DFT results

substitutional Cu on the Al site at the Σ5 (310)[001] symmetric tilt grain boundary in L1₂-ordered Al3Sc, 1 solute atom per 1.06 nm²
functional: r²SCAN
remark: not checked against measurements
segregation energy from a substitutional site in bulk Al3Sc (negative if bound) (most stable site): -0.71 eV

reaction H2O* + O* → 2 OH* on Mo/N-terminated β-Mo2N(001)
functional: harmonic transition-state theory on optB88-vdW//rev-vdW-DF2
remark: the same calculation in rev-vdW-DF2 missed its lab check on barriers; a lower minimum than the products' lies just after the saddle; no saddle, as the path falls straight to the products
log10 of the backward rate constant in s⁻¹ (300 °C, per site at unit coverages): 11.3

electron-induced heterolytic cleavage LaCl2(NCO) → LaCl(NCO)⁺ + Cl⁻ in the gas phase
functional: ωB97M-V//ωB97X-D3(BJ)
remark: not checked against measurements
thermochemical threshold energy at 0 K: 7.55 eV

hydrolysis of the Ge-Ge bond in GeH(GeH3)2-GeH3 (a cluster model of germanium) in aqueous solution, 3 additional explicit water molecules, pure water, direct pathway without an adduct
functional: ωB97M-V/SMD//B3LYP-D4
remark: this method missed its lab check; the change with temperature is unreliable; rough, as its top isn't a saddle; ωB97M-V's barriers for Ge and SiGe are far above those from measured etch rates
Gibbs energy barrier at 80 °C (largest rise from the reactants or any minimum reached first): 184.2 kJ/mol
log10 of the Eyring rate per bond in s⁻¹ (80 °C, in pure water): -14.4
Gibbs energy barrier at 160 °C (largest rise from the reactants or any minimum reached first): 195.3 kJ/mol
log10 of the Eyring rate per bond in s⁻¹ (160 °C, in pure water): -10.6

dissociative ionization of gaseous SiHI2 into SiI2 + H⁺ + 2 e⁻ by electron impact
functional: ωB97M-V//ωB97X-D3(BJ)
remark: not checked against measurements
thermochemical threshold energy at 0 K: 15.46 eV

Ti2N [No. 136], Ni hopping between interstitial positions
functional: r²SCAN
remark: not checked against measurements
migration barrier (along [001]): 0.51 eV
migration barrier (in all three dimensions): 2.78 eV
solution energy at the highest saddle (against bulk Ni): 3.06 eV

ordered In0.125Al0.875N [No. 8], K dopant on an In site (K_{In}), alloy with an ordered atomic arrangement
functional: r²SCAN
distance from the K atom to its nearest neighbour, N (charge -1): 2.25 Å
displacement of the K atom from the lattice site (charge -1): 0.23 Å
distance from the K atom to its nearest neighbour, N (charge -2): 2.33 Å
displacement of the K atom from the lattice site (charge -2): 0.17 Å

V2B3 [No. 63], r2SCAN-relaxed structure, c < a < b
functional: r²SCAN + Boltzmann transport with a constant mean free path
remark: this method missed its lab check; the mean Hall coefficient's sign depends on the scattering that is assumed
ordinary weak-field Hall coefficient at 295 K (negative if electron-like) (field along a): 0.191 ×10⁻¹⁰ m³/C
ordinary weak-field Hall coefficient at 295 K (negative if electron-like) (field along b): 0.729 ×10⁻¹⁰ m³/C
ordinary weak-field Hall coefficient at 295 K (negative if electron-like) (field along c): 1.49 ×10⁻¹⁰ m³/C
ordinary weak-field Hall coefficient at 295 K (negative if electron-like) (averaged over directions): 0.803 ×10⁻¹⁰ m³/C

the reaction CH3I* → CH3* + I* on Si-terminated tetragonal WSi2(112)
functional: RPBE//rev-vdW-DF2
remark: not checked against measurements
reaction energy (each species adsorbed separately): -2.21 eV

α-Al2O3, Ga dopant on an Al site (Ga_{Al}), charge +1, spin 1/2, about C1 symmetry, nucleus: Al with 6 O at 1.84 to 1.96 Å, 1.93 Å from the atom with the most spin
functional: PBEsol on HSE06 geometries
quadrupole coupling eQVzz/h of ²⁷Al: 2.24 MHz
net spin on the atom (in its Voronoi cell): -0.002 electrons

wurtzite GaN with Zn on 16.7% of the cation sites and Ta on 8.33% of the cation sites, stress-free, one quasi-random Ga36Zn8Ta4N48 cell, uniform polarization reversal through the layered hexagonal structure
functional: HSE06 on r²SCAN+rVV10 geometries
calculated band gap (at the transition state): 2.39 eV

MgO, H–B defect pair (H_{i}–B_{Mg}), most stable geometry for each charge state
functional: DD-r²SCAN
remark: not checked against measurements
lowest principal value of the elastic dipole (positive if it expands the crystal) (charge 0): 1.3 eV
middle principal value of the elastic dipole (positive if it expands the crystal) (charge 0): 1.3 eV
highest principal value of the elastic dipole (positive if it expands the crystal) (charge 0): 12.1 eV